DFT results

Formula & Space group & System & Functional & Computed minimum direct band gap [eV] \\
\hline
AlInPAs & R3m, #160 & +2% (10$\bar{1}$0) biaxial strain & HSE06@PBE & 1.138 \\